First-principles data

With rev-vdW-DF2//r2SCAN+rVV10, we obtain for the etch step (*O)3SiF + HF(g) → (*O)2SiF2 + *OH (HF breaking the Si-O back bond; biaxially strained by +2%) on α-cristobalite SiO<sub>2</sub>(101) surface with 4.9 single silanols/nm² (1.70 nm² surface cell) (remark: not checked against measurements) an adsorption energy E<sub>ads</sub> before reaction (negative = exothermic) of -0.68 eV, a relative energy of the product (separated reactants = 0) of -0.02 eV and an energy change on forming the product from the separated reactants at the most favourable site identified of -0.34 eV.